Calculated properties

crystal & symmetry & case & theory & result \\
\hline
AlSiGeTaO8 & #119 & under biaxial strain of +1% in the (001) plane, other dimensions fixed & DFT-r2SCAN & energy relative to the unstrained cell 3.191 meV/atom; mean in-plane stress, positive in tension 5.524 GPa \\
HgMg3S3Se & P3m1 & - & DFT-r2SCAN & bulk modulus 57 GPa \\